Q: What does PBEsol give for the (010) ordered In0.8Al0.2P0.4Sb0.6 surface [Imm2] (6.6 Å thick film)?
A: The surface energy is 0.57 J/m2.

Q: What does PBEsol give for MgHgTe2 [Pmn21]?
A: The mean electron mass is 0.07 m_e.

Q: What does r²SCAN give for Ti2FeSi2 [C2/m]?
A: The density of states within about 0.2 eV of the Fermi level is 0.499 states/eV per atom.

Q: What does PBEsol+DMFT give for the (100) FeLaBaO4 surface [I4mm] (9.4 Å thick film)?
A: The largest lasting moment of a d shell in the paramagnet is 4.686 μB and the largest instantaneous moment of a d shell is 4.715 μB.

Task: estimate the HSE06 result for the (010) surface of La2PdNiCu [P21/m] (8.3 Å film) (remark: doubtful: it includes the strain energy of another functional's geometry).
Answer: surface energy 1.07 J/m2

Task: estimate the r²SCAN result for Rb2ZrF6 [P-3m1].
Answer: computed widest gap near the Fermi level 7.615 eV and computed gap between filled and empty levels 7.615 eV

Q: What does SevenNet-0 (machine-learned potential) give for CaZrO3 [R-3]?
A: The elastic constant C44 is 48.65 GPa, the Poisson's ratio (Hill average) is 0.308, the longitudinal speed of sound in a polycrystal is 6.652 km/s, the transverse speed of sound in a polycrystal is 3.502 km/s and the elastic Debye temperature is 482.8 K.

Task: estimate the r²SCAN result for a (110) thin film of InPtY2 (around 10 Å in thickness, indices relative to the ordered structure's axes, outermost In exchanged for Cd).
Answer: density of states within about 0.2 eV of the Fermi level 0.683 states/eV per atom

Task: estimate the PBEsol result for the (110) Ga2RhSc3 surface [P4/mmm] (4.6 Å thick film).
Answer: surface energy 1.47 J/m2

Q: What does SevenNet-l3i5 (machine-learned potential) give for FeSi4As2P2 [P1]?
A: The volume is 17.1 Å³/atom.

Task: estimate the LDA result for the (110) Cu3AgRu2 surface [Amm2] (4.4 Å thick film).
Answer: surface energy 1.89 J/m2

Task: estimate the r2SCAN+rVV10 result for Co substituting for Rh in Ir2Rh [Immm] (1 in 9) (remark: doubtful).
Answer: net spin moment of the cell 2.392 μB